DFT results

1. ordered SrZn<sub>2</sub>Ge<sub>0.5</sub>Si<sub>1.5</sub> (P-4m2, no. 115), neutral O interstitial (O<sub>i</sub>), supercell of 30 atoms: r2SCAN density of states within about 0.4 eV of the Fermi level 0.177 states/eV per atom
2. Ta2CrFe3 (R-3m): LDA density of states within about 0.4 eV of the Fermi level 1.431 states/eV per atom, spin polarisation near the Fermi level -11.12 %, largest spin moment on one atom 0.865 μB